1. gaseous Zn2Cl4 in the saturated vapor over solid ZnCl2, framework structure, space group Pna21, 4 formula units per primitive cell: PBE0-D4//rev-vdW-DF2 (remark: the same calculation in rev-vdW-DF2 missed its lab check on differences between like compounds; melting and decomposition are ignored) mole fraction at the temperature giving a vapor pressure of 1 Torr 0.0088
2. gaseous Al2(C5H10N)2H4 in the saturated vapor over solid Al2(C5H10N)2H4 (C5H10N has SMILES C1CC[N-]CC1), molecular crystal, space group P21/c, Z = 2 in the primitive cell: r2SCAN-D4//rev-vdW-DF2 (remark: the same calculation in rev-vdW-DF2 missed its lab check on differences between like compounds; melting and decomposition are ignored; this method overstates metal-organics' vapor pressures, on average over tenfold; a very soft mode may overstate the entropy and pressure) mole fraction at the temperature giving a vapor pressure of 1 Torr 1